Computed values

## Ti5C4N [Immm], +2.25% biaxial strain in the (010) plane
r²SCAN results
lattice parameter a: 3.120 Å
lattice constant b: 4.265 Å
c-axis length: 15.61 Å
volumetric mass density: 4.819 g/cm3
mean NN distance: 2.133 Å
shortest N nearest-neighbour distance: 2.133 Å

## Pd2CuSn [No. 123], under an applied pressure of 4 GPa
r²SCAN results
lattice parameter a: 3.977 Å
c-axis length: 3.790 Å
volumetric mass density: 10.95 g/cm3
mean NN distance: 2.747 Å
smallest separation between any palladium atom and another atom: 2.747 Å
observed: Pd2CuSn (cabriite, Pmmm) at ambient pressure: density 11.1 g/cm³

## C9H9NO2 [No. 2], -2.4% isotropic strain within the (001) plane
HSE06+D3 results
lattice parameter a: 7.120 Å
lattice constant b: 7.927 Å
c-axis length: 8.320 Å
volumetric mass density: 1.474 g/cm3
mean NN distance: 1.132 Å
shortest N nearest-neighbour distance: 1.010 Å

## Ir3Co4 [No. 160]
GGA-PBEsol results
lattice parameter a: 2.622 Å
c-axis length: 43.30 Å
volumetric mass density: 15.70 g/cm3
mean NN distance: 2.510 Å
shortest Co nearest-neighbour distance: 2.436 Å
maximum first-shell Co–neighbour separation r_max: 2.622 Å

## Ba2CdIn7 [No. 115]
r²SCAN results
lattice parameter a: 4.951 Å
c-axis length: 12.19 Å
volumetric mass density: 6.619 g/cm3
mean NN distance: 3.074 Å

## C40 molybdenum disilicide, uniaxial [0001] strain of +3%
HSE results
lattice parameter a: 4.539 Å
c-axis length: 6.744 Å
volumetric mass density: 6.299 g/cm3
mean NN distance: 2.589 Å
shortest Mo nearest-neighbour distance: 2.607 Å
maximum first-shell Mo–neighbour separation r_max: 2.640 Å
observed: unstrained MoSi2 (C40, hexagonal, P6222): density 6.29 g/cm³ (X-ray); unstrained MoSi2 (CrSi2 type, hexagonal, P6222): a = 4.596, c = 6.55 Å (300 K)

## Na2AuCoO4 [No. 6], under an applied pressure of 6 GPa
GGA-PBEsol results
lattice parameter a: 3.194 Å
lattice constant b: 5.616 Å
c-axis length: 5.675 Å
volumetric mass density: 6.225 g/cm3
mean NN distance: 1.952 Å
shortest Au nearest-neighbour distance: 1.972 Å

## MnPdP [No. 59], +−+− spin arrangement
GGA-PBEsol results
lattice parameter a: 3.601 Å
lattice constant b: 3.582 Å
c-axis length: 5.857 Å
volumetric mass density: 8.454 g/cm3
mean NN distance: 2.255 Å

## PdAgF4 [No. 12]
GGA-PBEsol results
lattice parameter a: 7.140 Å
lattice constant b: 7.103 Å
c-axis length: 3.418 Å
volumetric mass density: 5.562 g/cm3
mean NN distance: 2.051 Å
conventional unit cell angle β: 91.20 degrees

## Zr3AlO [No. 63], +1.5% isotropic strain within the (001) plane
r²SCAN results
lattice parameter a: 3.441 Å
lattice constant b: 11.60 Å
c-axis length: 8.800 Å
volumetric mass density: 5.988 g/cm3
mean NN distance: 2.414 Å
shortest Al nearest-neighbour distance: 2.840 Å

## Ta3WB3 [R3m], +1.5% uniaxial strain along [0001]
r²SCAN results
lattice parameter a: 3.201 Å
c-axis length: 30.68 Å
volumetric mass density: 13.89 g/cm3
mean NN distance: 2.235 Å
shortest Ta nearest-neighbour distance: 2.233 Å
maximum first-shell Ta–neighbour separation r_max: 2.293 Å

## KAgCl3 [No. 167]
r²SCAN results
lattice parameter a: 7.160 Å
c-axis length: 17.27 Å
volumetric mass density: 3.292 g/cm3
mean NN distance: 2.684 Å
shortest Ag nearest-neighbour distance: 2.538 Å
maximum first-shell Ag–neighbour separation r_max: 2.538 Å